Formula & Symmetry & System & Method & Remark & Result \\
\hline
amorphous In-Ga-Zn-O (In:Ga:Zn = 1:1:4) & - & Ga atom (neighbours O at 1.84, 1.84 and 1.87 Å; H at 1.61 Å; nearest metal Zn at 3.19 Å; 1.61 Å from the defect) at an O vacancy holding two H (charge 0; as two H on metals; the missing O was bonded to 2 Ga and 1 Zn; nearest metals Zn at 1.9 Å, Ga at 1.9 Å, Ga at 2.1 Å, Ga at 3.0 Å and Ga at 3.1 Å) & r²SCAN ΔSCF & not checked against measurements; a learned potential made the glass; includes a lasting rearrangement of the glass & core-level Ga 2p binding-energy shift (relative to its element's mean in the defect-free film) -0.14 eV \\
subsurface interstitial H under the stepped Mo(321) surface & - & 1.8 H atoms/nm², most stable site up to 2.15 Å deep & rev-vdW-DF2 & - & height of H above the clean surface's top atoms -2.49 Å; distance from H to the nearest Mo 1.83 Å; Bader charge of H -0.46 e \\
amorphous InGaZnO4 & - & In atom (with a share of the trapped electrons; neighbours O at 2.03, 2.13, 2.44 and 2.56 Å; nearest metal In at 2.98 Å; 3.06 Å from the defect) at interstitial H (charge -1; as a hydroxyl; nearest metals Zn at 2.4 Å, Zn at 2.4 Å, Zn at 2.4 Å, Zn at 2.9 Å and Zn at 3.0 Å) & HSE06 on r²SCAN geometries & such values missed their lab check, which had only other elements; a learned potential made the glass; metals trap two of the electrons, and in HSE06 such forms are almost never as stable as charge +1; includes a lasting rearrangement of the glass; the sign means little, as η is near 1 & quadrupole coupling C_Q of ¹¹⁵In -437 MHz; field-gradient asymmetry η 0.93 \\
3C-SiC & F-43m, no. 216 & B replacing Si paired with B replacing Si, global-minimum configuration found for each charge state & DFT-r2SCAN & the pair may not be bound; not checked against measurements & relaxation volume (charge -2, Fermi level at the valence band top) -11.9 Å³; relaxation volume (charge -2, Fermi level at the conduction band bottom) -11.0 Å³; slope of the formation energy with tensile biaxial strain in the (001) plane (charge -2, Fermi level at the valence band top, minimum over orientations) 225 meV/%; slope of the formation energy with tensile biaxial strain in the (001) plane (charge -2, Fermi level at the valence band top, maximum over orientations) 228 meV/%; slope of the formation energy with tensile strain under uniaxial stress along [110] (charge -2, Fermi level at the valence band top, minimum over orientations) 118 meV/%; slope of the formation energy with tensile strain under uniaxial stress along [110] (charge -2, Fermi level at the valence band top, maximum over orientations) 121 meV/% \\
(101)-oriented α-cristobalite SiO2 with a single-silanol surface concentration of 4.9 × 10¹⁴ cm⁻² & - & Cl atom (in AlClH2N; bonded to Al) of the adsorbed product of the step O-AlCl2* + NH3 → O-AlCl(NH2)* + HCl (earlier: AlCl3 monomer binds at O-H and loses Cl as HCl), θ = 0.61 nm⁻² & r²SCAN on r²SCAN+rVV10 geometries & the product may have lower forms & Bader charge of Cl (ground state) -0.82 e; Bader charge of Cl (with the core hole, counting its charge) 0.03 e; adsorbate's gain of Bader electrons with the core hole (which overstates the charge transfer) 0.12 \\
bromellite (BeO) & - & Co interstitial, chemical potentials referenced to the elemental phases & rev-vdW-DF2 with HSE06 band edges & a lower state may be missing; not checked against measurements & formation energy with Fermi level in mid gap 8.83 eV; most stable charge with Fermi level in mid gap 1 e \\
gas-phase reaction WOF4 + NH3 → WOF3(NH2) + HF & - & - & PBE0-D3(BJ) & not checked against measurements & reaction enthalpy at 298 K 51.6 kJ/mol; reaction entropy at 298 K and 1 bar 7 J/(mol K) \\
gas-phase dissociative ionization e⁻ + CuCp(PH3) → Cu(PH3)⁺ + Cp + 2 e⁻ & - & - & PBE0-D3(BJ)//ωB97X-D3(BJ) & not checked against measurements & thermochemical threshold energy at 0 K 9.36 eV \\
gas-phase reaction BH2OH → BHO + H2 & - & - & r²SCAN+rVV10//PBE0-D3(BJ) & the same calculation in ωB97M-V missed its lab check on main-group barriers & activation enthalpy at 298 K (one step) 215.4 kJ/mol \\
gaseous SiMeI2 & - & name: diiodo(methyl)silicon & binary-encounter-Bethe (BEB) theory on Hartree-Fock orbitals with an ωB97M-V threshold & not checked against measurements & peak total electron-impact ionization cross section 16.5 Å²; electron energy at the peak of the ionization cross section 56 eV \\
beta-Si3N4 & - & N monovacancy paired with C replacing Si, charge 0, spin 1/2, on the N site with 3 Si at a mean 1.73 Å, about Cs symmetry, nucleus: Si with 4 N at 1.72 to 1.78 Å, 2.83 Å from the atom with the most spin, mean of 2 alike & r²SCAN on HSE06 geometries & - & net spin on the atom (in its Voronoi cell) 0.012 electrons \\
cubic Y2O3 & Ia-3, no. 206 & Sn replacing Y, global-minimum configuration found for each charge state & DFT-r2SCAN & not checked against measurements & relaxation volume (charge +1, Fermi level at the valence band top) -8.0 Å³; relaxation volume (charge +1, Fermi level at the conduction band bottom) -3.6 Å³; slope of the formation energy with tensile biaxial strain in the (001) plane (charge +1, Fermi level at the valence band top) 74 meV/%; slope of the formation energy with tensile strain under uniaxial stress along [110] (charge +1, Fermi level at the valence band top, minimum over orientations) 21 meV/%; slope of the formation energy with tensile strain under uniaxial stress along [110] (charge +1, Fermi level at the valence band top, maximum over orientations) 38 meV/% \\
amorphous In-Ga-Zn-O (In:Ga:Zn = 2:1:2) & - & O atom (bonded to 3 Zn; 2.90 Å from the defect) at interstitial H (charge -1; as a hydroxyl; nearest metals Ga at 2.4 Å, Zn at 2.4 Å, Zn at 2.6 Å, Zn at 2.7 Å and Zn at 2.9 Å) & LAK on r²SCAN geometries & such values missed their lab check; a learned potential made the glass; metals trap two of the electrons, and in HSE06 such forms are almost never as stable as charge +1; includes a lasting rearrangement of the glass & quadrupole coupling C_Q of ¹⁷O 3.65 MHz \\
CHCHCC* → CHCHC* + C* on the Mo/N-terminated β-Mo2N(001) surface & - & - & rev-vdW-DF2 & not checked against measurements & reaction energy (each species adsorbed separately) -0.28 eV \\
HCHO on clean monoclinic HfO2(-111) & - & undissociated, 0.76 molecules/nm² & HSE06-D3//r²SCAN+rVV10 & a bond of the surface opens & adsorption energy (negative if bound) -1.96 eV \\
ethanoic acid adsorbed on the clean (110) face of GaAs & - & undissociated, 0.74 molecules/nm² & r²SCAN+rVV10 & - & net Bader charge on the adsorbate -0.03 e; vacuum level shift on adsorption -0.59 eV \\
surface reaction SiFCH3_ads → CH3_ads + SiF_ads over Ru(0001) & - & - & optB88-vdW//rev-vdW-DF2 & not checked against measurements & reaction energy (each species adsorbed separately) -0.31 eV \\
the first intermediate in the aqueous oxidation of the Ge-Ge bond of GeH(GeH3)(OH)-GeH3 (a cluster model of germanium) by peracetic acid & - & 3 further explicit waters, etchant at 1 mol/L, multistep oxidation; at this point: adduct & ωB97M-V/SMD//B3LYP-D4 & - & Ge-Ge Wiberg bond order (bond to the leaving group) 0.96; intrinsic atomic orbital charge on the central Ge 0.56 e; intrinsic atomic orbital charge on the leaving Ge 0.26 e \\
[Hf(C6H5O7)(OH)2(H2O)2]⁻ anion in water & - & capped octahedral, singlet, ligand bound by 1 alcohol O and 2 carboxyl O, protonated at carboxyl O; ligand, in any protonation state: citrate & ωB97M-V/SMD//B3LYP-D4 with no outer waters & - & intrinsic atomic orbital charge on Hf 1.71 e; intrinsic atomic orbital charge on the citrate ligand -2.04 e; mean intrinsic atomic orbital charge per water ligand 0.18 e; mean intrinsic atomic orbital charge per hydroxide ligand -0.51 e; intrinsic atomic orbital charge on the most positive H 0.434 e \\
interstitial N2 in amorphous Ga-Zn-O (Ga:Zn = 1:1) & - & site beside a cavity, molecular N2 when q = 0, no metal–N bond at either end, n-type limit with EF at the CBM, vs. N2 gas & DFT-HSE06 & a learned potential made the glass; not checked against measurements; without dispersion; one site in one model & formation energy (charge 0) 1.44 eV \\
Ru65Al35 in amorphous form & - & quenched from the melt & DFT-PBEsol & a learned potential made the glass & typical distance from Al to the nearest Al 2.70 Å; typical distance from Al to the nearest Ru 2.48 Å; typical distance from Ru to the nearest Ru 2.53 Å \\
CaF2 & Fm-3m, no. 225 & F self-interstitial paired with a Ca monovacancy, charge -1, atom: F with 1 F at 1.43 Å and 3 Ca at 2.73 to 2.74 Å, bonded to the defect's own F & r²SCAN ΔSCF & such values missed their lab check, which had only other elements; less sure, as charge may have moved towards the hole & core-level F 1s binding-energy shift (relative to the perfect crystal) 2.25 eV; final-state (screening) part of the F 1s shift (relative to the perfect crystal) -2.41 eV \\
Si•(O₂Si) dangling bond near the Si(001)/SiO2 boundary in interface model 2 & - & 0.9 Å into the amorphous SiO2 from interface 1, total charge 0, reaction: Si-H + HF → Si-F + H2 & DFT-HSE06 & one path at one site in one model; not checked against measurements & energy of the transition state relative to the neutral passivated site alone and HF in the gas 1.42 eV; energy of the final state relative to the neutral passivated site alone and HF in the gas -1.24 eV; reaction energy from separated reactants to separated products -1.26 eV \\
gaseous As(NH2) & - & name: amidoarsenic & ωB97M-V//ωB97X-D3(BJ) & the singlet is spin-contaminated, so the true gap may differ much; a ground state's spin is unsure & electronic energy of the singlet relative to the triplet 0.07 eV \\
an extra Al atom in densified amorphous SiO2 & - & charge +1, Fermi level at mid-gap, mean over cells' lowest sites & DFT-r2SCAN & not checked against measurements; the glass is a bond-switching model & solution energy (against bulk Al) 0.61 eV; solution energy (against a free Al atom) -2.98 eV \\
bare W(110) & - & ordered monolayer of the thiol C7H8S (R-SH → RS* + ½ H2, R = benzyl), 4.04 molecules per nm², 2 per cell & r²SCAN+rVV10 on rev-vdW-DF2 geometries & this kind of calculation missed its lab check; such changes were mostly too negative & change in work function on coating -1.68 eV \\
diamond cubic Si & - & H interstitial paired with a substitutional Au atom, charge +1, C1 symmetry, local vibrational mode: the highest of 2, mainly a stretch of Au-H & HSE06 at r²SCAN's lattice & - & harmonic wavenumber (64-site cell, one k-point) 1488 cm-1 \\
zinc-blende AlAs & F-43m & Sn on As's site, charge -1, no free-carrier scattering & PBEsol (partly with r²SCAN force constants) + T-matrix and Boltzmann transport & the same calculation in r2SCAN missed its lab check on dopants that give free carriers; the defect's scattering is probably a little low & lattice thermal conductivity at 300 K (1e17 defects/cm³) 70.4 W/(m K); lattice thermal conductivity at 300 K (1e18 defects/cm³) 69.2 W/(m K); lattice thermal conductivity at 300 K (1e19 defects/cm³) 60.7 W/(m K); lattice thermal conductivity at 300 K (1e20 defects/cm³) 36.2 W/(m K); lattice thermal conductivity at 300 K (1e21 defects/cm³) 15.0 W/(m K) \\
TaC & Fm-3m, no. 225 & Ru replacing Ta & DFT-r2SCAN & not checked against measurements & solution energy (against bulk Ru and bulk Ta) 3.15 eV \\
Cr3Si & Pm-3n & antisite disorder, long-range order parameter 0.75, where 1 is ordered and 0 random & DFT-PBEsol & - & shortest distance from Si to the nearest Si 2.44 Å; shortest distance from Si to the nearest Cr 2.24 Å; shortest distance from Cr to the nearest Cr 2.17 Å \\
gas-phase reaction Hf(NMe2)(OiPr)3 → Hf(NMe2)(OiPr)2 + OiPr & - & - & a collision-limit estimate on r²SCAN-D4//PBE0-D3(BJ) & not checked against measurements & log10 of an upper bound on the high-pressure rate constant in s⁻¹ (200 °C) -32.4; log10 of an upper bound on the high-pressure rate constant in s⁻¹ (300 °C) -23.2; log10 of an upper bound on the high-pressure rate constant in s⁻¹ (400 °C) -16.7 \\
gas-phase dissociative ionization e⁻ + TiCp(OH)2 → Ti(OH)2 + Cp⁺ + 2 e⁻ & - & - & B2GP-PLYP-D3(BJ)//ωB97X-D3(BJ) & not checked against measurements & thermochemical threshold energy at 0 K 12.25 eV \\